Computed values

Al substituting for Zr (AlZr) in cubic zirconium tungstate (ZrW<sub>2</sub>O<sub>8</sub>) (P2<sub>1</sub>3) was studied in r²SCAN with HSE06 band edges (remark: further charges may be stable), where its (0/-) level relative to the valence band maximum equals 1.76 eV and its (0/-) level's depth below the conduction band minimum equals 3.42 eV.
The (101) surface of Mn6Ga2C (P4/mmm) (ending in half a plane of Mn over MnGa) was studied in r²SCAN, where its isotropic surface stress f (tensile positive) equals 1.0 N/m.
Ca on Ga's site next to Zn on Ga's site in β-Ga2O3 (C2/m) was studied in PBE0, where its (0/-) level relative to the valence band maximum equals 1.36 eV and its (-/2-) level relative to the valence band maximum equals 1.93 eV.
Within r²SCAN+rVV10, trigonal La<sub>3</sub>P<sub>2</sub> (P-3m1) is found to have a single-layer thickness (outermost atoms, center to center) of 6.68 Å, a lattice strain on going from bulk to free-standing monolayer of -0.2 %, a layer-to-layer distance in the crystal of 10.35 Å and a shortest distance between atoms in adjacent layers of 4.34 Å.
The (20-1) surface of Ba2SrTeO6 (C2/m) (ending in half a plane of Sr over BaO2, from the bulk band edges) was studied in HSE06, where its conduction band minimum below the vacuum level equals -1.27 eV.
Al substituting for Zr (AlZr) in rhombohedral ZrY<sub>2</sub>CaO<sub>6</sub> (R3) (in the growth that favours it most) was studied in r²SCAN with HSE06 band edges (remark: further charges may be stable), where its energy of formation for net charge 0 with the electron chemical potential at the VBM equals 2.32 eV and its energy of formation for net charge -1 with the electron chemical potential at the VBM equals 3.90 eV.
F on Se's site in Sc2SeS2 (Immm) (in the growth that favours it most) was studied in r²SCAN with HSE06 band edges, where its defect formation energy at mid-gap equals 0.68 eV.
The K–Ga complex (KSn–GaSn) in tetragonal tin monoxide was studied in HSE06, where its binding energy (positive if bound) for E<sub>F</sub> at the VBM equals 0.47 eV, its binding energy (positive if bound) for E<sub>F</sub> at midgap equals 0.24 eV, its binding energy (positive if bound) for E<sub>F</sub> at the CBM equals -0.07 eV and its binding energy (positive if bound) for neutral pair from neutral constituents equals 0.63 eV.